First-principles data

Q: What does r²SCAN give for Mn5Al in C2/m (wavelength: 633, thickness: 10)?
A: The yellowness b* is 8, the chroma C* is 8, the share of sunlight that a flat surface absorbs is 47 %, the transmittance of daylight through a film 10 nm thick is 31 %, the width of the hyperbolic range of photon energy is 0.00 eV and the contrast of the reflectance between polarisations at 633 nm is 6 points.

Q: What does r²SCAN give for Cr1 Ga2 in C2/c (wavelength: 633, thickness: 10)?
A: The yellowness b* is 1, the chroma C* is 2, the share of sunlight that a flat surface absorbs is 41 %, the transmittance of daylight through a film 10 nm thick is 16 %, the width of the hyperbolic range of photon energy is 0.00 eV and the contrast of the reflectance between polarisations at 633 nm is 10 points.

Task: estimate the PBEsol result for Al7 Au3 Ho1 in R-3c (wavelength: 633, thickness: 10).
Answer: yellowness b* 0.0, chroma C* 1, share of sunlight that a flat surface absorbs 40 %, transmittance of daylight through a film 10 nm thick 13 %, width of the hyperbolic range of photon energy 0.00 eV and contrast of the reflectance between polarisations at 633 nm 3 points

Q: What does PBEsol give for C2 Nb1 Ta1 in R-3m (wavelength: 555, thickness: 200)?
A: The yellowness b* is 16, the chroma C* is 16, the share of sunlight that a flat surface absorbs is 36 %, the transmittance of daylight through a film 200 nm thick is 0.00 %, the width of the hyperbolic range of photon energy is 0.00 eV and the contrast of the reflectance between polarisations at 555 nm is 3 points.

Task: estimate the r²SCAN result for P2 Pt6 Sr1 in Pa-3 (wavelength: 394, thickness: 10).
Answer: yellowness b* 3, chroma C* 4, share of sunlight that a flat surface absorbs 45 %, transmittance of daylight through a film 10 nm thick 27 %, width of the hyperbolic range of photon energy 0.00 eV and contrast of the reflectance between polarisations at 394 nm 0 points

Q: What does r²SCAN give for ErMn2B6 in Immm (wavelength: 633, thickness: 10)?
A: The yellowness b* is 4, the chroma C* is 4, the share of sunlight that a flat surface absorbs is 45 %, the transmittance of daylight through a film 10 nm thick is 25 %, the width of the hyperbolic range of photon energy is 0.00 eV and the contrast of the reflectance between polarisations at 633 nm is 9 points.

Q: What does PBEsol give for Ga1 Ge3 Pr4 in Pmm2 (wavelength: 633, thickness: 10)?
A: The yellowness b* is -2, the chroma C* is 2, the share of sunlight that a flat surface absorbs is 52 %, the transmittance of daylight through a film 10 nm thick is 26 %, the width of the hyperbolic range of photon energy is 0.00 eV and the contrast of the reflectance between polarisations at 633 nm is 3 points.

Task: estimate the r2SCAN+rVV10 result for Ni1 Sr2 in Pnma (wavelength: 633, thickness: 10).
Answer: yellowness b* 1, chroma C* 1, share of sunlight that a flat surface absorbs 45 %, transmittance of daylight through a film 10 nm thick 44 %, width of the hyperbolic range of photon energy 0.00 eV and contrast of the reflectance between polarisations at 633 nm 8 points

Task: estimate the r²SCAN result for Co5 Fe1 Ga4 in R-3m (wavelength: 633, thickness: 10).
Answer: yellowness b* 7, chroma C* 9, share of sunlight that a flat surface absorbs 42 %, transmittance of daylight through a film 10 nm thick 21 %, width of the hyperbolic range of photon energy 0.04 eV and contrast of the reflectance between polarisations at 633 nm 0 points

Q: What does r²SCAN give for Se3 Zr2 in C2/m (wavelength: 633, thickness: 10)?
A: The yellowness b* is -3, the chroma C* is 8, the share of sunlight that a flat surface absorbs is 56 %, the transmittance of daylight through a film 10 nm thick is 63 %, the width of the hyperbolic range of photon energy is 0.00 eV and the contrast of the reflectance between polarisations at 633 nm is 4 points.

Task: estimate the r²SCAN result for AuBe2 in Fd-3m (wavelength: 633, thickness: 10).
Answer: yellowness b* 3, chroma C* 6, share of sunlight that a flat surface absorbs 41 %, transmittance of daylight through a film 10 nm thick 38 %, width of the hyperbolic range of photon energy 0.00 eV and contrast of the reflectance between polarisations at 633 nm 0 points

Q: What does PBEsol give for In2 O1 Y6 in Fm-3m (wavelength: 555, thickness: 200)?
A: The yellowness b* is 8, the chroma C* is 8, the share of sunlight that a flat surface absorbs is 43 %, the transmittance of daylight through a film 200 nm thick is 0.00 %, the width of the hyperbolic range of photon energy is 0.00 eV and the contrast of the reflectance between polarisations at 555 nm is 0 points.

Q: What does PBEsol give for Ga8 Se1 in I4/mmm (wavelength: 555, thickness: 200)?
A: The yellowness b* is 2, the chroma C* is 2, the share of sunlight that a flat surface absorbs is 12 %, the transmittance of daylight through a film 200 nm thick is 0.00 %, the width of the hyperbolic range of photon energy is 0.00 eV and the contrast of the reflectance between polarisations at 555 nm is 0 points.

Q: What does r²SCAN give for Mg5Ga2 (pentamagnesium digallide) in Ibam (wavelength: 633, thickness: 10)?
A: The yellowness b* is -1, the chroma C* is 1, the share of sunlight that a flat surface absorbs is 29 %, the transmittance of daylight through a film 10 nm thick is 10 %, the width of the hyperbolic range of photon energy is 0.00 eV and the contrast of the reflectance between polarisations at 633 nm is 3 points.

Task: estimate the PBEsol result for AlB2-type magnesium diboride (wavelength: 633, thickness: 10).
Answer: yellowness b* 13.5, chroma C* 14, share of sunlight that a flat surface absorbs 28 %, transmittance of daylight through a film 10 nm thick 51 %, width of the hyperbolic range of photon energy 0.00 eV and contrast of the reflectance between polarisations at 633 nm 42 points

Task: estimate the r²SCAN result for Li2PdAl in F-43m (wavelength: 633, thickness: 10).
Answer: yellowness b* 11, chroma C* 11, share of sunlight that a flat surface absorbs 16 %, transmittance of daylight through a film 10 nm thick 52 %, width of the hyperbolic range of photon energy 0.00 eV and contrast of the reflectance between polarisations at 633 nm 0 points